Simulation summary

LiSc$_3$Ru$_2$ [No. 164], spin-orbit: if heavy by anisotropic Eliashberg theory in r²SCAN => superconducting temperature by anisotropic Eliashberg theory in r2SCAN, with any correction for spin-orbit coupling 0.0 K
RhIn$_2$Si$_2$ [No. 12] by r²SCAN => density 6.98 g/cm³, energy above competing phases 211 meV/atom, cohesive energy 4.05 eV/atom, states at Fermi level 0.41 per eV per atom